Simulation summary

Cl on S's site in free-standing monolayer WS2 (2H) under 2% biaxial compression
functional: dielectric-dependent range-separated hybrid r2SCAN
thermodynamically stable charge state with the Fermi level at mid-gap: 1 e
upper limit of the stable charge-state range: 1 e
most negative thermodynamically stable charge: -1 e

anion dissociation (AsF$_2$Br⁻ → AsF$_2$⁻ + Br, gas phase)
functional: ωB97M-V//ωB97X-D3(BJ)
remark: not checked against measurements
0 K dissociation energy: 3.05 eV

interstitial C at the metastable form of the coincidence interface of Si-terminated NiSi2(111) with N-terminated TiN(111), solute coverage 1 atom per 0.88 nm², 7:12 coincidence cell, 10.9° rotation, TiN strained -2.8% and -2.8%
functional: RPBE
remark: the same calculation in r2SCAN missed its lab check; an idealized interface, with no sites tried inside the TiN; the clean interface may be only metastable; the conductor would break within itself first; the fracture surfaces are metastable
Rice-Wang ΔW$_{sep}$ per solute, solute retained on the cleaved NiSi$_2$ surface (< 0 embrittling): 0.36 eV

hydroxylated monoclinic HfO$_2$ (001) facet with 7.6 μ-OH groups per nm², Cl atom (in Cl3Hf; bonded to Hf, and to Hf of the surface; accepting an H bond from O) of the adsorbed product of the step O-H* + HfCl4 → O-HfCl3* + HCl, adsorbed at a surface density of 0.95 × 10¹⁴ per cm²
functional: HSE06 ΔSCF on r2SCAN+rVV10 geometries
remark: not checked against measurements; the product may have lower forms
Cl 2p3/2 BE shift (reference: Cl attached to Hf in HfCl$_4$ vapor): -1.94 eV